{"formula": "orthorhombic Ag₃PTe₄", "sg": "Pmn2₁, No. 31", "case": "Br_Te defect (site 3 of 3), Br doping level: 6.25%", "xc": "HSE06", "remark": "doubtful", "theoretical largest gap near EF [eV]": 0.615}